Simulation summary

Calculations on the ligand transfer F* + TiCl4 → Cl* + TiFCl3, which hands Cl to a top Mg atom (originally bonded to 5 F) on MgF2(110) (1.58 nm² cell) with HSE06-D3(BJ)//r2SCAN+rVV10 (remark: r2SCAN+rVV10 missed its lab check on barriers; a higher saddle may lie on the way; no saddle was found; the ligand ends on another atom) yield a max_(i<j) (E_j − E_i) along the reaction path, including desorption of 1.57 eV.
With r2SCAN molecular dynamics, we obtain for the recoil ejection of H from the surface of p(2×2)-reconstructed Si(100) slab (initially adsorbate-free, tilted dimers) with HCl added at an areal density of 0.8 nm⁻² (outward normal impulse on the hydrogen atom, bound to 1 surface silicon atom and recessed 0.49 Å from the highest atom, 1.18 nm² simulation cell at 0 K) (remark: not checked against measurements) an estimated outward translational energy of the desorbed H atom after a recoil of 3.683 eV of 0.09 eV and an estimated outward translational energy of the desorbed H atom after a recoil of 5.173 eV of 1.63 eV.
With PBEsol, we obtain for the band of the Si-O stretch of O bonded to Hf and Si (mixed with the Hf-O stretch of O bonded to Hf and Si; one mode per cell) at the reacting site after the step O-HfCl(OH)2* + H2O → O-Hf(OH)3* + HCl (earlier: HfCl4 binds at O-H and loses Cl as HCl, then H2O replaces the grafted group's Cl with OH, releasing HCl (twice)) on SiO₂(101) (α-cristobalite, 4.9 single silanols/nm²) (slab model with a cell area of 1.6 nm²) (remark: not checked against measurements; the product may have lower forms) an infrared band strength per cell for out-of-plane polarisation of 320 km/mol.
With r2SCAN-D4//PBE0-D3(BJ), we obtain for the gas-phase reaction Zn(C2H5)2 → Zn(C2H5) + C2H5 (remark: not checked against measurements) an enthalpy of reaction at 298 K of 250.3 kJ/mol.
With r2SCAN+rVV10, we obtain for Gd-doped monoclinic Hf₀.₇₅Zr₀.₂₅O₂ (P21/c) with Gd on 6.25% of cation sites and charge-compensating vacancies on 1.56% of O sites (σ = 0, single SQS configuration, Hf₂₃Zr₇Gd₂O₆₃) a density of 8.987 g/cm³ and an effective IR-active phonon frequency of 341 1/cm.
With G0W0@ωB97X-D3(BJ)//ωB97X-D3(BJ), we obtain for gaseous ZrCl4(NH3) (name: amminetetrachlorozirconium) (remark: not checked against measurements) an electron binding energy of occupied level 13, numbered downward from the highest with degenerate levels taken together of 29.7 eV and an electron binding energy of occupied level 14, numbered downward from the highest with degenerate levels taken together of 38.6 eV.
Calculations on the band of the C-C stretch of CH bonded to two C and Ru (mixed with the bend of CH bonded to two C and Ru; the higher in wavenumber of 2 such; 2 modes per cell) at the reacting site after the step RuCp2 → Ru(C5H5)* + C5H5* on bare aluminum (111) substrate (slab model with a cell area of 1.1 nm²) with rev-vdW-DF2 (remark: such values missed their lab check in r2SCAN+rVV10; the product may have lower forms) yield a mean harmonic wavenumber weighted by IR intensity of 1333 1/cm.
Calculations on a free-standing (010) film of 6 cation layers cut from polar orthorhombic (Pca21) ZrO2 (polar axis c, 2×1 cell, bare, doped with 2 Gd for Zr and 1 O vacancy per 54 Å² cell, dopants in the outermost cation layer) with r2SCAN+rVV10 (remark: not checked against measurements; the k-mesh can miss a band edge; 4f levels left out) yield an IE (dopant-side face) of 6.36 eV, an ionisation energy of the far face of 7.99 eV, an E_EA at the dopant-side face of 2.52 eV, an electron affinity χ on the far side of the film of 4.15 eV and a calculated VBM–CBM gap (counting any surface states) of 3.84 eV.
With r2SCAN on HSE06 geometries, we obtain for yttrium replacing aluminum paired with gallium replacing aluminum in alpha-Al₂O₃ (charge -1, spin 1/2, about C1 symmetry, nucleus: O with 3 Al at 1.83 to 1.97 Å and 1 Ga at 1.88 Å, 1.88 Å from the atom with the most spin) (remark: this charge is never the stable one) a ¹⁷O quadrupole coupling constant of 2.30 MHz and a spin-up minus spin-down electron count in the atom's Voronoi cell of 0.035 electrons.
With optB88-vdW//rev-vdW-DF2, we obtain for Si₂H₆ adsorbed on Ti₅Si₃(0001) exposing both Si and Ti atoms (remark: the same calculation in rev-vdW-DF2 missed its lab check on binding energies; the program warned about an electronic state) a free energy of adsorption with harmonic vibrational contributions at 200 °C and 10 Pa of -1.21 eV, a free energy of adsorption with harmonic vibrational contributions at 300 °C and 10 Pa of -0.95 eV and a free energy of adsorption with harmonic vibrational contributions at 400 °C and 10 Pa of -0.70 eV.
Calculations on the (311) face of MgAl₂O₄ [Fd3̄m] (spinel structure, 14.6 Å slab, relaxed in the 1×1 cell, a cut that shares one atomic plane's atoms between the two sides, with O outermost on both sides) with r2SCAN (remark: may depend on the slab's thickness; may be a surface state) yield an ionization potential, lower of its 2 distinct values of 2.78 eV and an ionisation potential, upper of its 2 distinct values of 6.70 eV.
Calculations on sulfur replacing oxygen in ordered Hf₀.₅Zr₀.₅O₂ [Pc] (polar orthorhombic phase, Hf and Zr in alternate (001) planes, charge -1, spin 1/2, on the O site with 1 Hf and 2 Zr at a mean 2.11 Å, about C1 symmetry, nucleus: Zr with 7 O at 2.09 to 2.22 Å, 3.19 Å from the atom with the most spin) with DD-PBE0 on HSE06 geometries (remark: not checked against measurements) yield a ⁹¹Zr nuclear quadrupole coupling constant (NQCC) of 12.1 MHz.
With r2SCAN+rVV10, we obtain for a surface Ta atom (bonded to 10 Ta, and to O of the adsorbate; 0.1 Å above the adsorbate-free surface's top heavy atom; one of 2 alike) beside intact adsorbed EtOH on bare Ta(110) (coverage 0.81 per nm²) (remark: at best metastable, as a reacted form is lower) a smallest bond length d(Ta–Ta) of 2.79 angstrom, a longest Ta-Ta bond distance of 3.39 angstrom and a Ta–O bond length to the adsorbate of 2.36 angstrom.
Calculations on the monoclinic P21/c phase of Hf₀.₅Zr₀.₅O₂ with 3.12 cat.% Sr, a compensating O-vacancy site fraction of 1.56% and an uncompensated one of 1.56% (σ = 0, single SQS configuration, Zr₁₆Hf₁₅SrO₆₂) with HSE06 on r2SCAN+rVV10 geometries (remark: not checked against measurements) yield a highest occupied state relative to that of the ferroelectric Pca2_1 phase (anion alignment) of 0.33 eV and a conduction-band-minimum shift from the polar Pca21 phase's value, anion-aligned of -0.06 eV.
Calculations on the reaction CdI* + F* + SiI4(g) → CdI2* + SiFI3(g) at a top Cd atom (originally bonded to 7 F) on CdF₂ (111) (in-plane supercell area: 1.50 nm2) with ωB97M-V//r2SCAN+rVV10 (remark: not checked against measurements; a state may be metastable) yield a reaction energy for uptake of the ligand of -1.63 eV.
With rev-vdW-DF2 on r2SCAN+rVV10 geometries, we obtain for the reaction Hf-O + NH3 → Hf-NH2 + H-O of one molecule with one Hf-O bond in amorphous Hf2Si2O5N2 (mean over 3 typical bonds) (remark: barely checked against measurements; a learned potential made the glass; probably about 0.2 eV too low, to judge by coupled cluster on molecules; the search is unsure in glasses with a metal; at some sites the attacked bond doesn't fully break) a transition-state energy relative to the gas-phase molecule and pristine glass of 1.90 eV.
With r2SCAN, we obtain for a Zn atom (bonded to 4 O; 3.64 Å from the defect) at an O vacancy holding one H (charge -1; as H on metal; the missing O was bonded to 2 In and 2 Zn; nearest metals Zn at 1.7 Å, In at 1.8 Å, Zn at 2.0 Å, In at 2.4 Å and In at 3.5 Å) in amorphous 2:1:3 indium-gallium-zinc oxide (remark: not checked against measurements; a learned potential made the glass; it may ionize in a larger cell; metals trap two of the electrons, and in HSE06 such forms are almost never as stable as charge +1; without the cell's charged background, about 0.2 eV higher per unit of positive charge; with the core hole its sign may differ) a Zn 1s binding energy shift in the initial-state approximation, relative to the Zn mean in the pristine film of -0.07 eV and an initial-state chemical shift of the Zn 1s XPS binding energy from the same atom's defect-free value of -0.13 eV.
With TASK, we obtain for an As vacancy near the interface of pseudomorphic Al0.25Ga0.75As on GaAs(001) (6.4 Å into the GaAs from interface 1, at a site bonded to 4 Ga) (remark: one site in one model; the defect moves or rebonds away from this site; not converged with the cell's size; the same calculation in HSE06 missed its lab check) a defect effective U parameter centered on charge state -1 of 0.42 eV and a defect effective U parameter centered on charge state -2 of -0.43 eV.
With LC-ωPBE-D3(BJ)/SMD//B3LYP-D4, we obtain for the aqueous cleavage of the Si-N bond of Si(NHSiH3)2(NH2)-NHSiH3 (a cluster model of silicon nitride) by water (helped by NH3) (3 further explicit waters, etchant at 1 mol/L, associative path) (remark: this method missed its lab check) a ΔG(INT3, adduct) vs. separated reactants at 25 °C of 54.8 kJ/mol, a free energy of the adduct INT4 relative to the isolated reactants at 25 °C of 40.4 kJ/mol, a G_rel of the 5th TS (Si-N bond scission, T = 25 °C, referenced to separated reactants) of 45.7 kJ/mol and a ΔG of the product complex vs. separated reactants (25 °C) of -15.5 kJ/mol.
Calculations on Pd on N's site in Nb2N [P-31m] (the lowest of the inequivalent sites, rich limits set by the pure elements or spontaneous vacancies, ignoring other compounds) with RPBE on r2SCAN geometries (remark: not checked against measurements) yield a Pd impurity formation energy in the Nb-rich limit, referenced to bulk Pd of 4.02 eV and a Pd impurity formation energy in the N-rich limit, referenced to bulk Pd of 6.46 eV.
With r2SCAN+rVV10, we obtain for a C atom (bonded to 3 H and N; one of 3 alike) of intact adsorbed AlH3(NMe3) on bare Rh(111) slab (adsorbed at a surface density of 1.01 × 10¹⁴ per cm²) (remark: partly dissociated, with a bond stretched by over 18%) a C-H bond distance of 1.09 angstrom, a C-N bond distance of 1.48 angstrom and a height along the surface normal, measured from the adsorbate-free slab's topmost heavy atom of 4.2 angstrom.
With PBE0-D4//rev-vdW-DF2, we obtain for gaseous Mg2(thd)2(dmamp)2 in the saturated vapor over solid Mg2(thd)2(dmamp)2 (molecular crystal, space group P1̄, Z = 1 in the primitive cell) (remark: the same calculation in rev-vdW-DF2 missed its lab check on differences between like compounds; melting and decomposition are ignored; this method overstates metal-organics' vapor pressures, on average over tenfold; a very soft mode may overstate the entropy and pressure) a mole fraction at the temperature giving a vapor pressure of 1 Torr of 1.
Calculations on the etch step (*Ge)Ge(OH)3 + HF(g) → *GeH + GeF(OH)3(g) (HF breaking the last Ge-Ge back bond; once the site has reacted with 2 H2O) on (2×1)-reconstructed Ge(100) surface with each dimer atom capped by a single H (lateral cell size: 1.28 nm²) with RPBE//r2SCAN+rVV10 (remark: not checked against measurements) yield an energy change on adsorption of the intact reactant (negative if bound) of -0.27 eV.
With harmonic transition-state theory on RPBE//rev-vdW-DF2, we obtain for the reaction SiCl₄* → SiCl₃* + Cl* on Si-terminated CoSi₂(111) precovered with 3.4 (EtCp) per nm² (periodic surface cell of 1.49 square nanometres) (remark: the layer has a lower arrangement that the search missed; the barrier may be too low, as DFT didn't follow the whole path; may be too fast, as any rise to the separated fragments isn't counted; the reactant is unbound in this method, so this means little) a 200 °C forward rate constant, log10(k/s⁻¹) of -13.7, a 300 °C forward rate constant, log10(k/s⁻¹) of -9.0 and a 400 °C forward rate constant, log10(k/s⁻¹) of -5.8.